DFT results

the aqueous conversion of [Cr(C2H3O2)2(H2O)4]⁺ (octahedral, quartet, ligand bound by 2 carboxyl O) to [Cr(C2H3O2)2(H2O)3]⁺ (octahedral, quartet, ligand bound by 3 carboxyl O), balanced by liquid water; ligand, in any protonation state: acetate; ωB97M-V/SMD//B3LYP-D4 with no outer waters (remark: not checked against measurements); standard Gibbs free energy change at 25 °C 8.3 kJ/mol
titanium disilicide (TiSi2) [Cmcm], zirconium diffusion by exchange with a vacancy, Ti-site substitution plus Ti vacancy, a < c < b cell convention; optB86b-vdW on r²SCAN geometries (remark: the same calculation in r2SCAN missed its lab check; an upper bound); Q at fixed vacancy concentration 5.30 eV
amorphous In-Ga-Zn oxide (In:Ga:Zn = 1:4:1), O atom (neighbours Ga at 1.91 Å (which has 4 O), In at 2.15 Å (6 O), In at 2.18 Å (6 O), In at 2.41 Å (6 O)), defect-free, quenched sample 4, 1 eV broadening, energy scale calibrated to ZnO's measured peak; r²SCAN with half a core hole (remark: not checked against measurements; a learned potential made the glass); O K-edge absorption intensity at the top of peak 1 of 2 (as a cross section) 1.39 Mb; O K-edge XANES peak height (absolute cross section, 2nd of 2 peaks) 1.28 Mb
Ni(CO)4* → Ni(CO)3* + CO* over NiAl(110) terminated by Al and Ni, CO precoverage 4.3 nm⁻², slab cell with a surface area of 0.94 nm²; rev-vdW-DF2 (remark: this method missed its lab check on clean surfaces' barriers; the clean surface was searched harder than the layer; the clean surface's value is doubtful); ETS(covered) − ETS(clean), both relative to the gas phase 0.32 eV
hydroxylated (0001) surface of α-Al2O3 with a bridging OH density of 15.3 nm⁻², Mg atom (bonded to 3 O of the surface) of the adsorbed product of the step O-H* + O-Mg(C5H5)* → (O)2Mg* + CpH (earlier: MgCp2 binds at O-H and loses Cp as CpH), coverage = 0.73/nm2; r²SCAN on r²SCAN+rVV10 geometries (remark: the product may have lower forms); initial-state Bader charge of Mg (no core hole) 1.65 e; Bader charge on Mg in the core-hole state, including the charge of the hole 2.29 e; core-hole-induced increase in the adsorbate's Bader electron count (overestimates CT) 0.37
surface reaction RhH(CO)4_ads → Rh(CO)4_ads + H_ads on Rh(111) with 7.9 × 10¹⁴ cm⁻² of preadsorbed CO, slab cell with a surface area of 1.01 nm²; r²SCAN+rVV10//rev-vdW-DF2 (remark: the same calculation in rev-vdW-DF2 missed its lab check on clean surfaces' barriers; only an estimate, as no saddle converged; the slab's lower magnetic state isn't used); saddle-point energy with respect to the gaseous reactant -3.19 eV
intermediate in the aqueous cleavage of the Ge-O bond of Ge(GeH3)3-OH (a cluster model of germanium) by water, 3 further explicit waters, in pure water, associative path; at this point: adduct; ωB97M-V/SMD//B3LYP-D4; Wiberg index of the scissile Ge–O bond to the leaving group 0.30; IAO partial charge of the central Ge 0.37 e; IAO partial charge of the leaving oxygen atom -0.72 e
IrAl [Pm-3m], hafnium diffusion by exchange with a vacancy, from substitutional Hf on the Ir sublattice plus an Ir vacancy, the most stable pair having Hf on an Al site; optB86b-vdW on r²SCAN geometries (remark: not checked against measurements; an upper bound; activation energies built on it missed their lab check); migration energy for three-dimensional diffusion 3.94 eV; highest transition-state energy among the impurity hops, referenced to the ground-state impurity–vacancy complex 1.91 eV
clean m-HfO2(-111), C atom (in C3H9Si; bonded to 3 H and Si; one of 3 alike) of reacted SiMe3(NHSiMe3) (split into C3H9Si (on O) and C3H10NSi (on Hf)), coverage = 0.76/nm2; HSE06 ΔSCF on r²SCAN+rVV10 geometries (remark: not checked against measurements; other products may be lower); core-level C 1s binding-energy shift (relative to C bonded to 3 H and Si in gaseous SiMe3(NHSiMe3)) -0.04 eV
hydroxylated hexagonal La2O3(0001), with 10.0 OH per nm², O atom (in CHO2; bonded to C, and to 2 La of the surface; accepting an H bond from O) of the adsorbed product of the step OH* + HCOOH → O2CH* + H2O, coverage 0.83 per nm²; HSE06 ΔSCF on r²SCAN+rVV10 geometries (remark: its lab check passed, but had no case like this; one of several forms of this termination; the surface is metastable, as it has a lower form; the substrate's O line converged slowly; the product may have lower forms; a little less sure, as it converged slowly); EB(O 1s) − EB(substrate O 1s) 3.85 eV
reaction N2H4* + O* → NH2NH* + OH* on Ru(10-15) precovered with 8.9 O per nm², slab cell with a surface area of 1.35 nm²; harmonic transition-state theory on RPBE//rev-vdW-DF2 (remark: the layer rearranges into a higher form than its reference, and a lower one may exist; the search may have missed a lower arrangement of the layer); log10 of the forward reaction rate per site in s⁻¹ at unit coverages and 200 °C 9.7; log10 of the forward reaction rate per site in s⁻¹ at unit coverages and 300 °C 10.2; log10 of the forward reaction rate per site in s⁻¹ at unit coverages and 400 °C 10.5; log10 of the backward rate constant in site⁻¹ s⁻¹ at 300 °C and unit coverages 8.8
Si_2Ge≡Ge• dangling bond with added Cl, near the SiO2/relaxed Si0.5Ge0.5(001) interface, within Si0.5Ge0.5, 1.4 Å from interface no. 1; HISS (remark: one site in one model; shallow levels aren't counted; a lower structure may be missing); q (E_VBM ≤ EF ≤ E_CBM, Si0.5Ge0.5) 0.00 e
HZO (HfZrO4) [Pc], carbon incorporated on the oxygen sublattice paired with yttrium incorporated on the hafnium sublattice, -1 charge state, polar o-phase, Hf and Zr ordered on alternate (001) planes, O site with O–Hf = 2.12–2.24 Å (×2) and O–Zr = 2.15–2.26 Å (×2); r²SCAN (remark: such values missed their lab check, which had only other elements; the frozen core may make Hf's shifts 10 to 20% too large); Hf 4f EB(defective) − EB(pristine) in the initial-state picture for an atom 2.6 Å from the defect centre -0.76 eV
Q³ α-cristobalite SiO2(101) surface (4.9 SiOH nm⁻²), band of the symmetric Si-C stretch of CH3 bonded to Si (mixed with the symmetric Si-O stretch of O bonded to two Si; one mode per cell) at the reacting site before the step O-SiMe3* + ZrCp(NMe2)3 → O-Zr(C5H5)(NMe2)2* + SiMe3(NMe2) (earlier: SiMe3(NMe2) binds at O-H and loses NMe2 as HNMe2), 1.6 nm² per periodic cell; r²SCAN+rVV10 (remark: not checked against measurements; less sure, as it couples to atoms that were held); absolute IR intensity A per cell (E-field perpendicular to the surface) 6.4 km/mol
amorphous In-Zn oxide (In:Zn = 1:2), O atom (bonded to 2 In and 2 Zn at 1.96 to 2.23 Å), defect-free, quenched sample 5; r²SCAN (remark: such values missed their lab check; a learned potential made the glass); ¹⁷O quadrupole coupling constant (C_Q) 2.82 MHz; quadrupolar asymmetry parameter ηQ 0.62
gallium arsenide (GaAs), technetium incorporated on the gallium sublattice, defect charge of 0; r²SCAN (remark: such values missed their lab check, which had only other elements; one k-point can split like atoms by about 0.3 eV); initial-state Ga 2p core-level binding-energy shift relative to the perfect crystal, averaged over 11 atoms 4.0 Å from the defect center -0.05 eV
reaction Si2H6* → 2 SiH3* on Ru/Si-terminated CsCl-type RuSi(110) precovered with 3.1 PF3 per nm², slab cell with a surface area of 0.97 nm²; harmonic transition-state theory on r²SCAN+rVV10//rev-vdW-DF2 (remark: the same calculation in rev-vdW-DF2 missed its lab check on clean surfaces' barriers; an adsorbate has partly split; it may split as it lands; the barrier may be too low, as DFT didn't follow the whole path); log10(k1/s⁻¹), forward step, T = 200 °C 1.2; log10(k1/s⁻¹), forward step, T = 300 °C 3.2; log10(k1/s⁻¹), forward step, T = 400 °C 4.6
H2O on MeCp-covered Ir(211) (MeCp coverage 1.6 nm⁻²), slab cell with a surface area of 1.82 nm²; optB88-vdW//rev-vdW-DF2 (remark: the same calculation in rev-vdW-DF2 missed its lab check on clean surfaces; the clean surface's cell may differ in width); weakening of adsorption relative to the clean surface (positive if weaker) 0.08 eV
amorphous gallium-zinc oxide (1:5 Ga:Zn), Zn atom (bonded to 4 O at 1.92 to 2.03 Å), quenched, defect-free, sample ID 6; r²SCAN (remark: such values missed their lab check; a learned potential made the glass); C_Q(⁶⁷Zn) 11.0 MHz; quadrupolar asymmetry parameter ηQ 0.74
surface reaction CHOH_ads → COH_ads + H_ads on tetragonal MoSi2(110) terminated by both Mo and Si atoms; rev-vdW-DF2; length of the breaking C-H bond in the transition state 1.48 Å; TS imaginary mode frequency with a frozen slab (absolute value) 692 cm^-1; net QTAIM charge on the adsorbate in the transition state -1.47 e; change in forward activation energy on including zero-point energy -0.15 eV
baddeleyite (zirconia), chlorine incorporated on the oxygen sublattice paired with niobium incorporated on the zirconium sublattice, charge 0, spin 1, on the O site with 3 Zr at a mean 2.09 Å, about C1 symmetry, nucleus: Zr with 6 O at 2.04 to 2.26 Å and 1 Cl at 2.62 Å, 3.6 Å from the atom with the most spin; HSE (remark: not checked against measurements); e²qQ/h (⁹¹Zr) -38.1 MHz; electric field gradient asymmetry parameter 0.84
indium gallium zinc oxide (ZnInGaO4) [R3m], cobalt incorporated on the zinc sublattice, chemically ordered model, uncharged defect, 3 unpaired e⁻; GGA-PBEsol; Co–O distance to the 3 nearest O neighbors 1.98 Å; 4th shortest Co–O interatomic distance 2.00 Å; 5th shortest Co–O interatomic distance 2.35 Å
GaN(10-10) (clean surface), F atom (bonded to W; F-W 1.84 Å; one of 2 alike) of intact adsorbed WF6, coverage = 1.01/nm2; r²SCAN ΔSCF on r²SCAN+rVV10 geometries (remark: its lab check passed, but had no case like this; partly dissociated, with a bond stretched by over 18%; less sure, as electrons probably drifted into a level that the hole pulls down); F 1s BE (vs. E_vac of the adsorbate-free surface, one-point calibration to experiment) 690.24 eV
Al(CH3CH(CH2)CH3)2I adsorbed on Al-terminated D0₂₃-ZrAl3(110); rev-vdW-DF2 (remark: some starts fell apart, so it may be short-lived); shortest bond between an Al atom of the adsorbate and an Al atom of the surface 2.65 Å; closest Al(ads)–Zr(surf) contact 2.98 Å; closest C(ads)–Al(surf) contact 2.26 Å; closest I(ads)–Al(surf) contact 2.78 Å; largest Al-C bond length inside the adsorbate 2.24 Å; d_max(C-C) within the adsorbate 1.54 Å
reaction Cu(Me-amd)* → Cu(CH3NC(CH3)NCH2)* + H* on Al-terminated θ-CuAl2(001) precovered with 16.4 H per nm², 1.46 nm² cell, Me-amd: N,N'-dimethylacetamidinate; harmonic transition-state theory on RPBE//rev-vdW-DF2 (remark: the surface itself rearranges; the layer rearranges into a higher form than its reference, and a lower one may exist; an adsorbed state may be short-lived; it may split as it lands; the barrier may be too high, as the path starts above the reactants' lowest state; the search may have missed a lower arrangement of the layer; may include a further rebuilding of the surface; may be too fast, as any rise to the separated fragments isn't counted); log10(k1/s⁻¹), forward step, T = 200 °C -7.9; log10(k1/s⁻¹), forward step, T = 300 °C -4.4; log10(k1/s⁻¹), forward step, T = 400 °C -1.9
the aqueous cleavage of the Mo-O bond of MoO2(OH)-OMoO2OH (a cluster model of MoO3) by HO2⁻ (keeping its O-O bond), 3 further explicit waters, etchant at 1 mol/L, a path on which the metal first binds the new group; r²SCAN-D4/SMD//B3LYP-D4 (remark: this method missed its lab check; includes the metal's uptake of water; the metal may hold too few waters; forms with a further bridge, which can be much lower, were left out); ΔG of the reactant complex vs. separated reactants (25 °C) -102.0 kJ/mol; relative Gibbs energy of intermediate 1 (bond intact, new group other than H2O on the metal center, 25 °C, separated reactants = 0) -88.4 kJ/mol; ΔG‡(TS2, H transfer) measured from the separated reactants at 25 °C -85.0 kJ/mol; Gibbs free energy change at 25 °C from the separated reactants to the second intermediate, with the bond intact and a new non-water ligand on the metal center -126.0 kJ/mol; Gibbs free energy of TS3 (Mo-O bond cleavage) relative to the separated reactants at 25 °C -63.3 kJ/mol
diamond (carbon), nickel at a substitutional site, charge -1, spin 3/2, about Td symmetry, nucleus: Ni with 4 C at 1.77 Å, part of the defect and with the most spin; HSE (remark: transition-metal guests' couplings missed their lab check; much of the isotropic part may be the PAW potential's error; the orbital term is left out, and may be large); principal component of A(⁶¹Ni) with the smallest absolute value 33.3 MHz; ⁶¹Ni A-tensor principal value (middle by magnitude) 33.3 MHz; ⁶¹Ni principal hyperfine coupling constant (largest in magnitude) 33.3 MHz; core-polarization contribution to the ⁶¹Ni isotropic hyperfine coupling constant 31.7 MHz
β-Si3N4(0001) slab with 6.0 NH2 and 6.0 NH surface sites per nm², reaction N-H* + N-Ga(NH2)2* → (N)2Ga(NH2)* + NH3 (condensation; following N-H* + GaMe3 → N-GaMe2* + CH4 and then N-GaMe2* + NH3 → N-GaMe(NH2)* + CH4 and then N-GaMe(NH2)* + NH3 → N-Ga(NH2)2* + CH4; the grafted Ga is bonded to one N and one NH2 of the surface), A_cell = 1.50 nm²; r²SCAN+rVV10 (remark: not checked against measurements; a higher saddle may lie on the way; the saddle covers only part of the step); energy barrier 0.69 eV; E(TS) − E(adsorbed products) 0.55 eV
clean (111) surface of bixbyite Y2O3, ligand transfer O* + CCl4 → O-CCl3* + Cl*, which hands Cl to a top Y atom (originally bonded to 5 O), 1.94 nm² slab cell; r²SCAN+rVV10 (remark: not checked against measurements); energy of adsorption before the reaction step (negative if bound) -1.01 eV
amorphous In-Ga-Zn oxide (In:Ga:Zn = 1:2:1), O atom (bonded to 1 In, 2 Ga and 1 Zn; 3.00 Å from the defect) at an O vacancy holding one H (charge -1; as H on metal; the missing O was bonded to 2 Ga and 1 Zn; nearest metals Ga at 1.4 Å, Ga at 2.1 Å, Zn at 2.6 Å, Ga at 2.9 Å and Ga at 3.1 Å); r²SCAN (remark: such values missed their lab check; a learned potential made the glass; it may ionize in a larger cell; metals trap two of the electrons, and in HSE06 such forms are almost never as stable as charge +1); ¹⁷O quadrupole coupling constant (C_Q) 2.24 MHz; quadrupolar asymmetry parameter ηQ 0.18
slab model of the monoclinic HfO2 (-111) surface (P21/c, free-standing, 6 cation layers), with 2 H2O taken up on each face, doped with 1 Si for Hf per 44 Å² cell, dopants in the outermost cation layer; r²SCAN+rVV10 (remark: not checked against measurements; includes a lasting rearrangement of the host); mean change on doping in the bond vectors of cation layer 1, counted from the face near the dopants 0.49 Å; mean change on doping in the bond vectors of cation layer 2, counted from the face near the dopants 0.09 Å; mean change on doping in the bond vectors of cation layer 3, counted from the face near the dopants 0.04 Å; mean change on doping in the bond vectors of cation layer 4, counted from the face near the dopants 0.02 Å; mean change on doping in the bond vectors of cation layer 5, counted from the face near the dopants 0.01 Å; mean change on doping in the bond vectors of cation layer 6, counted from the face near the dopants 0.00 Å
F/O/W(110) (10.6 F nm⁻² adsorbed after ½ ML O in threefold hollows with 2×1 order), 1.13 nm² slab cell; r²SCAN+rVV10 (remark: a rebuilt layer, which a real surface needn't reach); mean QTAIM (Bader) atomic charge of added F bonded to 1 W -0.59 e; d(F-W), mean for added F bonded to 1 W 1.845 Å